Computed values

At the r²SCAN level, ZnPt4Ba2Sb3 [P-4m2] shows an interband ε2 (3 eV) of 8.4 and an interband ε2 (5 eV) of 6.4.
At the r²SCAN level, AgPtCa2 [Fm-3m] shows an interband ε2 (3 eV) of 7.4 and an interband ε2 (5 eV) of 4.3.
At the r²SCAN level, Pt4PdSe8 [R-3m] shows an interband ε2 (3 eV) of 10 and an interband ε2 (5 eV) of 4.7.
At the r²SCAN level, In2RhMg8 [Immm] shows an interband ε2 (0.5 eV) of 77, an interband ε2 (0.75 eV) of 36, an interband ε2 (1 eV) of 22, an interband ε2 (1.25 eV) of 21, an interband ε2 (1.5 eV) of 33 and an interband ε2 (2 eV) of 31.
According to r²SCAN, Zn4AuNb [P6/mmm] has an interband ε2 (3 eV) of 9.9 and an interband ε2 (5 eV) of 16.
According to r²SCAN, AlZn2AuCa [Imm2] has an interband ε2 (3 eV) of 7.6 and an interband ε2 (5 eV) of 5.1.
At the r²SCAN level, Rh2MgLa [P4/mmm] shows an interband ε2 (3 eV) of 14 and an interband ε2 (5 eV) of 11.
According to r²SCAN, Sc2AsP [P4/mmm] has an interband ε2 (0.5 eV) of 3.5, an interband ε2 (0.75 eV) of 0.71, an interband ε2 (1 eV) of 3.5, an interband ε2 (1.25 eV) of 16, an interband ε2 (1.5 eV) of 16 and an interband ε2 (2 eV) of 14.